DFT results

Calculations on the (110) surface of rubidium tin chloride (Rb$_{2}$SnCl$_{6}$) (space group Fm$\bar{3}$m, no. 225) (outermost layer 2 Cl, subsurface Rb$_{2}$SnCl$_{2}$) with r2SCAN+rVV10 yield a surface energy γ of 0.20 J m⁻².
With HSE06 hybrid DFT, we obtain for a substitutional Ca impurity at the Si site in 4H-SiC (space group P6$_{3}$mc, no. 186) (2a position with (x, y, z) = (0, 0, 0)) a luminescence band width at 300 K for capture of a hole by the defect with charge -2 of 0.41 eV.
With r2SCAN+rVV10, we obtain for the (331) surface of antifluorite PtK$_{2}$Cl$_{6}$ (space group Fm$\bar{3}$m, no. 225) (outermost layer 2 Cl (out of KCl$_{3}$), subsurface KCl (out of KCl$_{3}$) and Pt) a surface energy γ of 0.22 J m⁻².
Calculations on platinum vanadium sulfide (PtV$_{2}$S$_{6}$) (space group C2/m, no. 12) with r2SCAN+rVV10 yield an E$_{exf}$ per unit area of 24.5 meV Å⁻², an energy per atom required to isolate a layer from the bulk of 81 meV/atom, a N(E$_{F}$) of the monolayer of 0.17 per eV per atom, a VB–CB overlap (monolayer) of 0.04 eV and a work function of the layer of 6.15 eV.
Calculations on Sb$_{3}$TeI$_{4}$Cl$_{3}$ (space group P3m1, no. 156) with r2SCAN+rVV10 yield a theoretical minimum vertical gap between the valence and conduction bands of 2.15 eV and a theoretical SOC-corrected band gap of 1.56 eV.
Calculations on the (11$\bar{2}$1) surface of Lu-Cu-In compound LuCuIn (space group P$\bar{6}$2m, no. 189) (outermost layer CuIn, subsurface Lu) with r2SCAN meta-GGA yield a work function Φ of 4.21 eV.
With r2SCAN with HSE06 band edges, we obtain for Si on P's site in CaP (space group P-62m) (site 2e at 0 0 0.3) a ZPL position for hole capture by a center of charge -1 of 0.58 eV, a structural relaxation energy after a defect of charge -1 captures a hole of 0.22 eV, an average phonon energy for hole capture in charge state -1 of 35 meV, a HR factor S, lower limit (h⁺ capture, charge state -1) of 6.4, a classical barrier for nonradiative hole capture in charge state -1 of 0.14 eV and a peak photon energy emitted if hole capture by the -1 charge state is radiative of 0.36 eV.
Calculations on the (101) surface of Al$_{2}$GeS (space group I$\bar{4}$2d, no. 122) (outermost layer a half layer of Al, subsurface S, Al and Ge) with r2SCAN meta-GGA yield a theoretical electronic band gap of the surface of 0.49 eV.
With HSE06 hybrid DFT, we obtain for a substitutional Ga impurity at the Ge site in hexagonal GeO$_{2}$ a full width at half maximum of the emission band at 300 K for electron capture at charge 0 of 0.75 eV.
Calculations on Sb diffusing interstitially in titanium oxide (TiO$_{2}$) (space group I4$_{1}$/amd, no. 141) (anatase, net charge +5) with HSE06 hybrid DFT (remark: In r2SCAN a form with the displaced host atom further from the guest, or the host further rearranged, lies up to 0.4 eV below the lowest compact form) yield a migration barrier in all three dimensions of 2.27 eV.
Calculations on the (100) surface of barium calcium copper nitride (BaCa$_{4}$Cu$_{2}$N$_{4}$) (space group P4/ncc, no. 130) (outermost layer a half layer of Ba, subsurface CaN, from the bulk band edges) with r2SCAN meta-GGA yield an E$_{vac}$ − E$_{VBM}$ of 1.93 eV.
Calculations on a substitutional Al impurity at the In site in indium fluoride (InF$_{3}$) (space group R$\bar{3}$c, no. 167) with r2SCAN with HSE06 band edges yield a N$_{unpaired}$ (q = +1) of 1 and a N$_{unpaired}$ (q = 0) of 0.00.
With HSE06 hybrid DFT, we obtain for a random alloy of Y0.375Ca0.625TiO3 (space group Pnma) a theoretical VBM–CBM gap of 0.73 eV.
With r2SCAN with HSE06 band edges, we obtain for a substitutional N impurity at the O site in Bi$_{6}$ZnO$_{15}$P$_{2}$ (space group C2, no. 5) (4c (0.18, 0.69, 0.85)) a (1+/0) CTL above the VBM of 0.55 eV, a donor ionization energy (1+/0) of 3.51 eV, an acceptor ionization energy (0/1-) of 1.42 eV and a (0/1-) CTL below the CBM of 2.64 eV.
Calculations on vanadium sulfide (VS$_{2}$) (space group P6$_{3}$mc, no. 186) with HSE06 hybrid DFT yield a theoretical monolayer energy gap of 0.58 eV.
Calculations on barium titanium oxide (Ba$_{4}$Ti$_{11}$O$_{26}$) (space group P1, no. 1) with r2SCAN meta-GGA yield a Ti–O nearest-neighbor distance of 1.68 Å and a Ba–O nearest-neighbor distance of 2.59 Å.